DFT results

crystal & case & method & remark & result \\
\hline
amorphous SiO$_2$ with 4.1×10¹⁴ OH/cm² & reaction Ru(cymene)(chd) → Ru(cymene)* + chd (with further changes of bonds; Ru(cymene)(chd) = (1,3-cyclohexadiene)(p-cymene)ruthenium), 1.45 nm² slab cell, gas phase at 10 Pa & transition-state theory on ωB97M-V//r2SCAN+rVV10 & r2SCAN+rVV10 missed its lab check on sticking probabilities; a lower path may exist; one patch of a glass that a learned potential made; other bonds change too; the adsorbed product is no minimum; the products lie above the transition state; the saddle may be that of another motion; the slab has a lower form; with estimated vibrations & log10 of the net rate per site in s⁻¹ at 150 °C, ignoring competing reactions -12.1; log10 of the net rate per site in s⁻¹ at 250 °C, ignoring competing reactions -10.0; log10 of the net rate per site in s⁻¹ at 350 °C, ignoring competing reactions -8.9; log10 of the net rate per site in s⁻¹ at 450 °C, ignoring competing reactions -8.1 \\
bare TiN(100) & reaction MoCp2H2 → C10H11Mo* + H* (by C-H scission, with the H going to the surface's N; MoCp2H2 = bis(cyclopentadienyl)dihydridomolybdenum), 1.16 nm² cell, gas at 10 Pa & transition-state theory on r2SCAN+rVV10 & this method missed its lab check on sticking probabilities; a higher saddle may lie on the way; crowded by its periodic images; the adsorbed molecule has a nearly broken bond; the product can fall back, so it assumes a further step that takes 1 s; with estimated vibrations & log10 of the net rate per site in s⁻¹ at 150 °C, ignoring competing reactions -12.3; log10 of the net rate per site in s⁻¹ at 250 °C, ignoring competing reactions -9.8; log10 of the net rate per site in s⁻¹ at 350 °C, ignoring competing reactions -8.1; log10 of the net rate per site in s⁻¹ at 450 °C, ignoring competing reactions -6.9 \\
amorphous Si$_3$N$_4$ with surface densities of 4.3 NH$_2$ and 4.3 NH per nm² & reaction Mo(CO)6 → Mo(CO)5* + CO at a full inhibitor layer of butanoic acid (bound by nPrCOOH + NH2* → C4H7O2* + NH3; 4.3 per nm²), 1.16 nm² slab cell, gas phase at 10 Pa & transition-state theory on ωB97M-V//r2SCAN+rVV10 & not checked against measurements; its edge-sharing tetrahedra may be unusually reactive; one patch of a glass that a learned potential made; the slab has a lower form; with estimated vibrations & log10 of the net rate per site in s⁻¹ at 150 °C, ignoring competing reactions -21.7; log10 of the net rate per site in s⁻¹ at 250 °C, ignoring competing reactions -17.6; log10 of the net rate per site in s⁻¹ at 350 °C, ignoring competing reactions -14.8 \\
bare W(110) & reaction Mo(CO)6 → Mo(CO)5* + CO* at a full inhibitor layer of 2,2,6,6-tetramethyl-3,5-heptanedione (enol) (bound by Hthd → C11H19O2* + ½ H2; 1.3 per nm²), less one molecule per cell,, 1.48 nm² cell, gas at 10 Pa & transition-state theory on r2SCAN+rVV10 & not checked against measurements; an upper limit; with estimated vibrations & log10 of the net rate per site in s⁻¹ at 150 °C, ignoring competing reactions 4.2; log10 of the net rate per site in s⁻¹ at 250 °C, ignoring competing reactions 4.2; log10 of the net rate per site in s⁻¹ at 350 °C, ignoring competing reactions 4.1 \\
bare Ru(0001) & reaction Ru(EtCp)2 → C14H17Ru* + H* (by C-H scission; Ru(EtCp)2 = bis(ethylcyclopentadienyl)ruthenium) at a full inhibitor layer of trimethoxy(propyl)silane (bound by Si(nPr)(OMe)3 → SiC6H15O3* + ½ H2; 1.9 per nm²), 1.57 nm² cell, gas at 10 Pa & transition-state theory on rev-vdW-DF2//r2SCAN+rVV10 & not checked against measurements; an unconfirmed saddle; assumes that the H is carried off; with estimated vibrations & log10 of the net rate per site in s⁻¹ at 150 °C, ignoring competing reactions -14.4; log10 of the net rate per site in s⁻¹ at 250 °C, ignoring competing reactions -12.0; log10 of the net rate per site in s⁻¹ at 350 °C, ignoring competing reactions -10.3 \\
amorphous HfO$_2$ with 6.7×10¹⁴ OH/cm² & reaction C6H5S* + H* → PhSH at a full inhibitor layer of benzenethiol (bound by PhSH + OH* → C6H5S* + H2O; 4.2 per nm²), supercell area of 1.19 nm² & transition-state theory on r2SCAN+rVV10 & this method missed its lab check on layers' densities and losses; one patch of a glass that a learned potential made; the loss may only thin the layer & log10 of the net rate per site in s⁻¹ at 150 °C, ignoring competing reactions 2.9; log10 of the net rate per site in s⁻¹ at 250 °C, ignoring competing reactions 5.8; log10 of the net rate per site in s⁻¹ at 350 °C, ignoring competing reactions 7.8; log10 of the net rate per site in s⁻¹ at 450 °C, ignoring competing reactions 9.1 \\
hydroxyl-covered hexagonal La$_2$O$_3$(0001) (OH coverage 10.0 nm⁻²) & reaction aniline → NHPh* + H* (by N-H scission), 1.20 nm² slab cell, gas phase at 10 Pa & transition-state theory on optB88-vdW//r2SCAN+rVV10 & r2SCAN+rVV10 missed its lab check on sticking probabilities; includes a rearrangement of the surface; the product can fall back, so it assumes a further step that takes 1 s; the product is barely a minimum; the slab has a lower form; the surface has many forms, and lower ones may exist; with estimated vibrations & log10 of the net rate per site in s⁻¹ at 150 °C, ignoring competing reactions -5.4; log10 of the net rate per site in s⁻¹ at 250 °C, ignoring competing reactions -7.0; log10 of the net rate per site in s⁻¹ at 350 °C, ignoring competing reactions -8.2; log10 of the net rate per site in s⁻¹ at 450 °C, ignoring competing reactions -9.0 \\
amorphous Al$_2$O$_3$ with 7.2×10¹⁴ OH/cm² & reaction [C2H2N3]H* + MoCl5 → [C2H2N3]MoCl4* + HCl at a full inhibitor layer of 1,2,4-triazole (bound by triazole + OH* → C2H2N3* + H2O; 2.7 per nm²), less one molecule per cell,, 1.11 nm² slab cell, gas phase at 10 Pa & transition-state theory on HSE06-D3(BJ)//r2SCAN+rVV10 & not checked against measurements; an unconfirmed saddle; one patch of a glass that a learned potential made; the slab has a lower form; with estimated vibrations & log10 of the net rate per site in s⁻¹ at 250 °C, ignoring competing reactions -18.6; log10 of the net rate per site in s⁻¹ at 400 °C, ignoring competing reactions -11.9; log10 of the net rate per site in s⁻¹ at 550 °C, ignoring competing reactions -9.7 \\